Computed values

* tetragonal Cr5Se4 in I4/m: BEEF-vdW (remark: doubtful: it includes the strain energy of another functional's geometry) formation energy -0.18 eV per atom